- MgLa$_2$Zn (110) [P4/mmm], film thickness 5.3 Å: HISS E$_{vac}$ − E$_F$ 2.89 eV
- plumbic oxide (PbO$_2$), (010)-oriented slab, about 15 Å thick, with selenium in place of the outermost oxygen: HSE12+SOC (remark: doubtful: this k-mesh is coarse for a metal) E$_{vac}$ − E$_F$ 5.70 eV
- Rh$_2$NiZn$_3$ (10$\bar{1}$0) [P$\bar{3}$m1], film thickness 7.2 Å: r2SCAN meta-GGA E$_{vac}$ − E$_F$ 4.63 eV
- Y3PtZn2 [P-3m1], (11-20) surface, 9.8 Å film: MS-B86bl E$_{vac}$ − E$_F$ 3.31 eV
- Sc$_5$CoAg$_4$ (110) [P4/mmm], film thickness 4.6 Å: PBEsol+SOC E$_{vac}$ − E$_F$ 3.47 eV
- TiNi$_5$Cu$_2$ (100) [I4/mmm], film thickness 3.6 Å: r2SCAN+rVV10 E$_{vac}$ − E$_F$ 4.79 eV
- Ba$_3$Sr, (001)-oriented slab, ~14 Å thick ({110} of the parent cubic lattice): MS-PBEl E$_{vac}$ − E$_F$ 2.37 eV
- Hf$_2$IrSi$_2$ (100) [P4/mbm], film thickness 9.3 Å: optPBE-vdW E$_{vac}$ − E$_F$ 4.17 eV